With TPSS, we obtain for the (010) face of orthorhombic In$_{2}$Ga$_{2}$AlP$_{5}$ (Imm2) (film thickness 4.0 Å) (remark: doubtful: it includes the strain energy of another functional's geometry) a surface energy of 0.5 J/m².
With r2SCAN meta-GGA, we obtain for the (001) face of tetragonal In$_{2}$MoO$_{6}$ (P4$_{2}$/mnm) (film thickness 19.3 Å) a surface energy of 1.4 J/m².
Calculations on the (100) face of tetragonal KMgSb (P4/nmm) (film thickness 4.8 Å) with PET-OMat-S (machine-learned potential) yield a surface energy of 0.3 J/m².
Calculations on the (11$\bar{2}$0) face of rhombohedral ordered Ge$_{0.5}$Si$_{2.5}$C (R3m) (film thickness 4.9 Å) with PET-OMat-S (machine-learned potential) yield a surface energy of 1.0 J/m².
Calculations on the (100) surface of TiO2(B) (C2/m) (17.5 Å film) with DFT (PBEsol) yield a surface energy of 0.8 J/m². Measurements on TiO2 (rutile, P42/mnm) find a mean surface energy of 2.2 J/m² (surface enthalpy).
With PET-MAD-S 1.6 (machine-learned potential), we obtain for the (111) face of bcc In (film thickness 6.4 Å) a surface energy of 0.3 J/m². In experiments on In (I4/mmm), the mean surface energy is 0.674 J/m² (high temperature, near melting point).
With DFT (PBE), we obtain for the (001) face of pyrite-type IrS$_{2}$ (film thickness 11.3 Å) (remark: doubtful: it includes the strain energy of another functional's geometry) a surface energy of 0.4 J/m².
Calculations on the (010) surface of GeSi2N4 (P21/m) (5.9 Å film) with DFT (PBEsol) yield a surface energy of 2.5 J/m².
Calculations on the (0001) surface of VGe2 (P6222) (8.8 Å film) with DFT (PBEsol) yield a surface energy of 1.8 J/m².
Calculations on the (11$\bar{2}$0) face of rhombohedral GeSiCSn (R3m) (film thickness 7.5 Å) with DFT (PBEsol) (remark: doubtful: it includes the strain energy of another functional's geometry) yield a surface energy of 1.2 J/m².
With DFT-LDA, we obtain for the (0001) surface of α-quartz GeO2 (P3121) (7.7 Å film) (remark: doubtful: it includes the strain energy of another functional's geometry) a surface energy of 0.8 J/m².
Calculations on the (001) face of monoclinic LiSbS$_{2}$ (C2/c) (film thickness 10.9 Å) with TPSS (remark: doubtful: it includes the strain energy of another functional's geometry) yield a surface energy of 0.2 J/m².
Calculations on the (010) face of orthorhombic In$_{2}$AlP$_{2}$Sb (Imm2) (film thickness 4.2 Å) with PW91 (remark: doubtful: it includes the strain energy of another functional's geometry) yield a surface energy of 0.4 J/m².
Calculations on the (100) face of orthorhombic Nb$_{2}$O$_{5}$ (Pmmn) (film thickness 9.5 Å) with PET-OMat-S (machine-learned potential) yield a surface energy of 0.7 J/m².
With DFT (PBEsol), we obtain for the (010) surface of C54 TiGe2 (Fddd) (10.7 Å film) a surface energy of 1.6 J/m².
With PET-OMAD-S (machine-learned potential), we obtain for the (001) face of orthorhombic Ta$_{3}$Ge$_{4}$Si$_{2}$ (C222) (film thickness 20.0 Å) a surface energy of 1.6 J/m².